a free-standing (111) film of 5 cation layers cut from polar orthorhombic (Pca21) ZrO2, polar axis c, 1×2 cell, with 1 × (OH⁻ added on the positive face and H⁺ added on the negative face) per 92 Å² cell by LDA on r2SCAN+rVV10 geometries (remark: not checked against measurements; includes the effect of the field from its faces' net charge) => slab energy in excess of the bulk crystal and free H2O at 0 K, divided by the total area of both surfaces 1.294 J m-2, E_form from bulk monoclinic P21/c and free molecular H2O at 0 K 409.5 meV per cation, E_ads per charge pair put on the faces of the bare film by taking up H2O (negative if favourable) -2.746 eV
freestanding (101)-oriented tetragonal HfO2 (P42/nmc) thin film with a thickness of 2 cation layers, indexed with a = 3.6 Å, b = 3.6 Å, c = 5.2 Å, 4 × (O → 2 F) per 45 Å² surface cell on each side by LDA on r2SCAN+rVV10 geometries (remark: not checked against measurements; the film left that phase as it relaxed, and what it became depends on the search; the phase may yet survive in DFT) => slab excess energy over the bulk crystal and isolated HF and H2O at 0 K, divided by the combined area of both faces -1.174 J m-2, relative energy ΔE with the bulk m-phase (P21/c) and isolated HF and H2O at 0 K as reference states -704.6 meV per cation, reaction energy relative to the bare film per O replaced by 2 F, consuming HF and releasing H2O (negative if favorable) -1.805 eV, magnitude of the vacuum-level offset between the two faces 0.00 eV